| formula | system | method | remark | molecular adsorption energy, E(surface + molecule) − E(surface) − E(molecule) [eV] |
|---|---|---|---|---|
| bare W(110) surface | (cyclopentadienyl)tris(dimethylamido)hafnium adsorbed on a full inhibitor layer of 1-octanethiol (bound by OctSH → C8H17S* + ½ H2; 6.1 per nm²), 1.48 nm² cell | r²SCAN+rVV10 | not checked against measurements | -0.50 |
| a-HfO$_2$ with an OH site density of 6.7 sites/nm² | tris(cyclopentadienyl)lanthanum adsorbed on a full inhibitor layer of aniline (bound by aniline + OH* → C6H6N* + H2O; 4.2 per nm²), less one molecule per cell,, 1.19 nm² cell | ωB97M-V//r²SCAN+rVV10 | not checked against measurements; one patch of a glass that a learned potential made | -1.38 |
| clean TiN(100) | bis(ethylcyclopentadienyl)ruthenium adsorbed on a full inhibitor layer of p-toluidine (bound by toluidine → C7H8N* + ½ H2; 5.6 per nm²), 1.78 nm² cell | r²SCAN+rVV10 | not checked against measurements | -0.57 |